Computed values

PET-MAD-S 1.6 (machine-learned potential) gives AlZn<sub>2</sub>V [#123] (under biaxial strain of -2% in the (100) plane) (remark: without LO-TO splitting) a highest Γ-point phonon frequency of 360 1/cm.
PET-OMat-S (machine-learned potential) predicts that SnBaPCl [#160] (remark: without LO-TO splitting) has a highest Γ-point phonon frequency of 242 1/cm.
SevenNet-0 (machine-learned potential) predicts that Ga<sub>2</sub>InAs<sub>3</sub> [#44] (uniaxially strained by +3% along [001]) (remark: without LO-TO splitting) has a highest Γ-point phonon frequency of 213 1/cm.
DFT-PBEsol predicts that Sn<sub>2</sub>LaRbO<sub>6</sub> [#123] (remark: without LO-TO splitting) has a highest Γ-point phonon frequency of 711 1/cm.
DFT-PBEsol gives Al<sub>2</sub>In<sub>2</sub>As<sub>3</sub>Sb [#6] (remark: without LO-TO splitting) a highest Γ-point phonon frequency of 349 1/cm.
DFT-PBEsol gives PtRb<sub>2</sub>H<sub>6</sub> [#225] (in the Cs<sub>2</sub>PtH<sub>6</sub> lattice) (remark: without LO-TO splitting) a highest Γ-point phonon frequency of 2086 1/cm.
SevenNet-l3i5 (machine-learned potential) gives Cd<sub>2</sub>PbSe<sub>3</sub> [#44] (remark: without LO-TO splitting) a highest Γ-point phonon frequency of 166 1/cm.
DFT-PBE predicts that WCs<sub>2</sub>I<sub>6</sub> [#225] (remark: without LO-TO splitting) has a highest Γ-point phonon frequency of 159 1/cm.
PET-OMAD-S (machine-learned potential) predicts that Zr4SiC [Imma] (remark: without LO-TO splitting) has a highest Γ-point phonon frequency of 546 1/cm.
rVV10 gives Sn<sub>4</sub>S<sub>2</sub>TeSe [#6] (remark: without LO-TO splitting) a highest Γ-point phonon frequency of 243 1/cm.
MACE-MPA-0 (machine-learned potential) predicts that a sheet of WTe2 (remark: without LO-TO splitting) has a highest Γ-point phonon frequency of 234 1/cm.
DFT-PBE predicts that Cd<sub>2</sub>Mg<sub>2</sub>Se<sub>3</sub>Te [#25] (remark: without LO-TO splitting) has a highest Γ-point phonon frequency of 274 1/cm.
DFT-r2SCAN gives Ga<sub>3</sub>AsSb<sub>2</sub> [#119] (uniaxially strained by +2.4% along [001], zero transverse strain) (remark: doubtful: differences from other cells or methods may come from unequal k-meshes, smearings or other settings; without LO-TO splitting) a highest Γ-point phonon frequency of 237 1/cm.
SevenNet-l3i5 (machine-learned potential) gives TaCoIr [Imma] (remark: without LO-TO splitting) a highest Γ-point phonon frequency of 323 1/cm.
PET-MAD-S 1.6 (machine-learned potential) gives Ru<sub>3</sub>Mo<sub>3</sub>P<sub>2</sub> [#6] (remark: without LO-TO splitting) a highest Γ-point phonon frequency of 445 1/cm.
SevenNet-l3i5 (machine-learned potential) gives Mn2FeNi [P4/mmm] (remark: doubtful: it relaxed to a cell whose proportions differ from the given one's by over 8%; without LO-TO splitting) a highest Γ-point phonon frequency of 247 1/cm.